Simulation summary

* InGaAs2 (P-4m2), neutral Ga-on-In antisite, 32-atom cell: r2SCAN average outward displacement of the defect's nearest neighbors -0.135 Å, maximum host-atom displacement 0.144 Å
* Nb₃MoS₇Se (R3m), neutral Nb-site vacancy (site 3 of 3), 36-atom cell: r2SCAN+rVV10 average outward displacement of the defect's nearest neighbors 0.406 Å, maximum host-atom displacement 1.083 Å
* InGa₂AlP₄ (Amm2), neutral antisite Al on the In sublattice (site 1 of 2), 32-atom cell: r2SCAN average outward displacement of the defect's nearest neighbors -0.136 Å, maximum host-atom displacement 0.141 Å
* nickel selenide (NiSe) (P3̄m1), neutral Ni-site vacancy, 36-atom cell: r2SCAN+rVV10 average outward displacement of the defect's nearest neighbors -0.079 Å, maximum host-atom displacement 0.092 Å
* Sn₂Ge₆SeTe₇ (P1), neutral Ge-site vacancy (site 3 of 6), 32-atom cell: PBEsol average outward displacement of the defect's nearest neighbors -0.004 Å, maximum host-atom displacement 0.374 Å
* Y₅Co₂Pt (Fmmm), neutral Pt-site vacancy, 32-atom cell: r2SCAN average outward displacement of the defect's nearest neighbors 0.056 Å, maximum host-atom displacement 0.081 Å
* Ba2Au3Ge (Pmm2), neutral Ba vacancy (next to 8 Au and 4 Ge), 24-atom cell: r2SCAN average outward displacement of the defect's nearest neighbors -0.190 Å, maximum host-atom displacement 0.728 Å
* Ge₁₁Si (P4̄m2), neutral Ge-site vacancy (site 5 of 6), 48-atom cell: r2SCAN average outward displacement of the defect's nearest neighbors -0.270 Å, maximum host-atom displacement 0.289 Å
* Hf₂NbC₃ (I4/mmm), neutral antisite Nb on the Hf sublattice, 30-atom cell: r2SCAN average outward displacement of the defect's nearest neighbors -0.021 Å, maximum host-atom displacement 0.022 Å
* Ti5Mo (P-1), neutral Ti vacancy (13-fold site), 36-atom cell: r2SCAN average outward displacement of the defect's nearest neighbors -0.007 Å, maximum host-atom displacement 0.289 Å
* SrCaHgP₂ (Cmc2₁), neutral antisite P on the Hg sublattice, 30-atom cell: r2SCAN average outward displacement of the defect's nearest neighbors -0.063 Å, maximum host-atom displacement 0.314 Å
* La₂MoO₆ (P2₁/c), neutral O-site vacancy (site 3 of 3), 36-atom cell: HSE06 (remark: doubtful: a label or description may not fit the structure that was computed) average outward displacement of the defect's nearest neighbors 0.112 Å, maximum host-atom displacement 2.643 Å
* Mg₅Zn₂In (Fmmm), neutral antisite Zn on the In sublattice, 32-atom cell: r2SCAN average outward displacement of the defect's nearest neighbors -0.087 Å, maximum host-atom displacement 0.122 Å
* In2Ga2P3Sb (P1), neutral In-on-P antisite (next to 1 Ga and 3 In), 32-atom cell: r2SCAN average outward displacement of the defect's nearest neighbors 0.152 Å, maximum host-atom displacement 0.265 Å
* Cs₂TlCl₅ (I4mm), neutral Cs-site vacancy, 32-atom cell: r2SCAN average outward displacement of the defect's nearest neighbors 0.121 Å, maximum host-atom displacement 0.151 Å
* KH3Cu2S2O10 (C2/m), neutral O vacancy (site 4 of 4), 36-atom cell: r2SCAN average outward displacement of the defect's nearest neighbors -0.317 Å, maximum host-atom displacement 0.723 Å